First-principles data

α-cristobalite SiO2(101) surface with 4.9 single silanol groups per nm², band of the bend of OH bonded to Hf and Si (mixed with the Si-O stretch of OH bonded to Si; bend of OH bonded to Si; the higher in wavenumber of 2 such; 2 modes per cell) at the reacting site before the step Hf-O-H* + HfCl4 → Hf-O-HfCl3* + HCl (earlier: HfCl4 binds at O-H and loses Cl as HCl, then H2O replaces the grafted group's Cl with OH, releasing HCl (three times)), supercell cross-section 1.6 nm² by r²SCAN+rVV10 -> contribution of the assigned motion to the band 34 %
hydroxylated (-111)-oriented monoclinic HfO2 surface with 2.3 × 10¹⁴ terminal and 2.3 × 10¹⁴ bridging OH per cm², band of the bend of OH bonded to two Hf (the lower in wavenumber of 2 such; 2 modes per cell) at the reacting site after the step O-H* + MoOCl4 → O-MoOCl3* + HCl, supercell cross-section 1.3 nm² by rev-vdW-DF2 (remark: not checked against measurements; other bonds also changed, which the equation doesn't show; the product may have lower forms; less sure, as it couples to atoms that were held) -> infrared intensity per cell for polarization perpendicular to the surface 16 km/mol